First-principles data

* trigonal cadmium germanium nitride (CdGeN2) (P3m1), at a pressure of 3 GPa: DFT-PBEsol volume per atom 13.4 A^3/atom
* monoclinic GaAl2P3 (Cc): DFT-PBEsol volume per atom 20.4 A^3/atom
* orthorhombic PtNiSi2 (Pmc21), uniaxially strained by +2% along [010]: r2SCAN+rVV10 D(EF) 0.263 states/eV per atom
* monoclinic Ge3Si (C2/m), +1.6% isotropic strain within the (100) plane: PET-OMAD-S (machine-learned potential) minimum optical phonon frequency ω_min at the Γ point (imaginary modes negative) 83.61 cm^-1
* trigonal InAlPAs (P3m1), +1% isotropic strain within the (0001) plane: DFT (LDA) volume per atom 24.2 A^3/atom
* Pb2HfTiO6 (Pmm2): DFT-PBE distance from O to its farthest first-shell neighbor 2.102 angstrom
* trigonal AlBNAs (P3m1): rev-vdW-DF2 ΔHf -0.33 eV per atom
* monoclinic Sc3InAl2N6 (C2), uniaxially strained by -3% along [001]: DFT-r2SCAN volume per atom 10.4 A^3/atom
* WMoO6, 2D sheet, biaxially strained in plane by +2%: PET-MAD-S 1.6 (machine-learned potential) strain energy 12.09 meV/atom, mean in-plane 2D stress (positive = tensile) 5.427 N/m
* Sn2SSe (R-3m), on the lattice of Pb2SSe: DFT (LDA) elastic constant C44 45.35 GPa, isotropic Poisson ratio (VRH) 0.227, vL (polycrystal) 4.049 km/s, vt (polycrystal) 2.405 km/s, Debye temperature ΘD from the average sound velocity 268.5 K
* trigonal W2SSe3 (P3m1), uniaxially strained by -0.75% along [1-100]: GFN1-xTB (tight binding) strain energy 0.600 meV/atom, σ_uniaxial (tensile > 0) -1.420 GPa
* hexagonal HfRhGe (P-62m), +2.25% isotropic strain within the (0001) plane: DFT-r2SCAN (0001) out-of-plane strain -2.736 %
* Cu2CdSnO4 (P312): DFT (LDA) (remark: doubtful: it includes the strain energy of another functional's geometry) relative energy vs. P-3m1 ordering -217.6 meV/atom
* cubic TiNi2Al (Fm-3m): DFT-PBE volume per atom 12.8 A^3/atom
* orthorhombic NbWO4 (Cmmm), uniaxially strained by -0.75% along [100]: DFT-PBEsol cell parameter a 6.930 angstrom, length of lattice vector b 7.042 angstrom, lattice parameter c 2.775 angstrom, density 8.358 g cm⁻³, mean NN distance 1.987 angstrom, shortest W–neighbor distance in the first coordination shell 1.947 angstrom
* rhombohedral HfTi3N4 (R-3m): SCAN (remark: doubtful: it includes the strain energy of another functional's geometry) ΔHf -1.96 eV per atom